PBEsol run on polar orthorhombic (Pca21) Hf0.25Zr0.75O2 with Mg on 3.12% of the cation sites and compensating vacancies on 1.56% of the O sites, stress-free, one quasi-random Zr24Hf7MgO63 cell, uniform polarization reversal through the tetragonal structure (remark: not checked against measurements) finished: switching barrier Eb = 36.2 meV per formula unit, energy offset of the reversed-polarization state from the starting state, without dopant migration = 8.7 meV per formula unit, half of the polarisation reversal 2P_s along the c-axis = 50.1 μC/cm²
HSE06 ΔSCF on r2SCAN+rVV10 geometries run on H-covered Ge(100)-p(2×1) with all dimers doubly occupied (one H per dimer Ge), C atom (in C2H5; bonded to 3 H and C) of the adsorbed product of the step Ge-H* + ZnEt2 → Ge-Et* + ZnHEt, coverage = 0.78/nm2 (remark: the product may have lower forms) finished: C 1s core ionization energy (relative to the vacuum level of the surface with no adsorbate, calibrated using one experimental peak) = 289.31 eV
PBEsol on rescaled r2SCAN geometries run on NiSi (nickel monosilicide) (Pnma), free-standing 1.28 nm thick (100) film, 20 atomic planes, both sides ending in Si 0.87 Å above the adjacent Ni plane as cut, ordered N overlayer adsorbed on the upper side at 5.4 atoms nm⁻², current in the [001] direction at 300 K (remark: not checked against measurements; partly reconstructed from the ideal cut; functionals differ widely on its moments) finished: Sharvin conductance per unit width = 5.14 G₀/nm, G_ballistic/A = 0.312 ×10¹⁵ S/m², ballistic conductance per unit area relative to bulk = 0.611, conductivity relative to bulk at the same constant relaxation time = 0.265, ballistic conductance relative to the clean film along the same crystal direction = 0.808
TASK run on Si(001)/Si₄O₅N₂ system, Si dangling bond (backed by three Si, a centre of the Pb family) with B in place of the Si near the interface, 0.9 Å from interface 1 on the Si side (remark: one site in one model; the same calculation in HSE06 missed its lab check) finished: energy of the 0/-1 charge transition level above the valence-band maximum of silicon = 0.53 eV
TASK on r2SCAN geometries run on orthorhombic Pmc2₁ MgZnO₂ with Sn at 1.3×10²¹ cm⁻³ on 6.25% of Mg sites, non-SOC calculation, ordered alloy host at its undoped r2SCAN lattice constants, periodic neutral impurity array (remark: not checked against measurements) finished: doping-induced valence band edge shift (aligned at the host cores) = -0.005 eV, retained spectral weight at the valence band maximum (VBM) = 90 %, Sn-projected weight of the valence-band edge = 0.1 %
r2SCAN+rVV10 run on zinc and titanium co-doped Al₀.₆₇Sc₀.₃₃N, hexagonal BN-like polymorph with planarity enforced, 2.08% and 2.08% of cation sites respectively, fully relaxed Al₃₀Sc₁₆TiZnN₄₈ supercell, one special quasi-random structure finished: mean net Bader charge of Al = 2.51 e, mean net Bader charge of Sc = 1.88 e, mean net Bader charge of Zn = 1.09 e, mean net Bader charge of Ti = 2.07 e, mean net Bader charge of N = -2.26 e
RPBE ΔSCF on r2SCAN+rVV10 geometries run on uncovered (110) face of tungsten, surface W atom (bonded to 10 W, and to Al of the adsorbate; level with the adsorbate-free surface's top heavy atom; one of 2 alike) beside the adsorbed product of the step AlMe2(OiPr) → AlMe(OiPr)* + Me*, coverage = 0.88/nm2 (remark: its lab check passed, but had no case like this; the product may have lower forms) finished: BE(W 4f7/2) relative to the Fermi edge with single-line experimental calibration = 30.98 eV, W 4f7/2 chemical shift referenced to the substrate's own W 4f7/2 line = -0.41 eV
r2SCAN run on AlSb (F-43m) with Mg on 3.12% of the Al sites (5.4×10²⁰ cm⁻³), periodic array of neutral dopants, at the undoped r2SCAN+rVV10 lattice (remark: the same calculation in HSE06 missed its lab check) finished: relative change in the optical effective mass due to spin-orbit coupling for the undoped host at the same hole density in the rigid-band approximation = 23 %
r2SCAN run on amorphous mixed oxide of indium, gallium and zinc in the atomic proportions 2:3:1, O atom (bonded to 2 Ga and 1 Zn; 3.51 Å from the defect) at an O vacancy (charge +2; the missing O was bonded to 2 Ga and 1 Zn; nearest metals Ga at 2.0 Å, Zn at 2.1 Å, Zn at 2.7 Å, Ga at 3.2 Å and Ga at 3.2 Å) (remark: such values missed their lab check; a learned potential made the glass; includes a lasting rearrangement of the glass) finished: ¹⁷O NMR quadrupolar coupling parameter C_Q = 5.05 MHz, asymmetry parameter of the nuclear quadrupole interaction = 0.63
r2SCAN+rVV10 run on Cd-doped wurtzite ZnO with Cd on 25% of cation sites, (0001) film, +2% biaxial strain, one Zn₃₆Cd₁₂O₄₈ SQS, lowest-barrier unconstrained switching path found, 48 f.u. (remark: not checked against measurements) finished: switching barrier Eb = 49.7 meV per formula unit
PBEsol run on substitutional Sn on the Si site at the Si-terminated CoSi₂(111)/Ru(0001) coincidence interface, 0.86 nm² of interface per solute atom, supercell with 7:13 surface cells, rotation angle 5.2°, in-plane strains in Ru of 2% and 2% (remark: the same calculation in r2SCAN missed its lab check; an idealized interface, with no sites tried inside the Ru; the conductor would break within itself first) finished: free-surface minus interface segregation energy per solute atom (Rice-Wang, negative = embrittling), with the solute on the CoSi₂ fracture surface = -1.24 eV
LAK on r2SCAN geometries run on Pb-doped AlN (P63mc, 2.78% of Al sites substituted, 1.3×10²¹ cm⁻³), neutral dopants in a periodic supercell, undoped r2SCAN lattice parameters, without SOC (remark: not checked against measurements) finished: dopant-induced shift ΔE of the lowest-lying sublevel of the minority-spin valence-band edge = -0.480 eV, lowest Ev sublevel spectral weight (minority spin) = 13 %, doping-induced energy shift of the second-lowest VBM sublevel, minority spin = 0.039 eV, minority-spin spectral weight of the second-lowest level of the split valence band edge = 82 %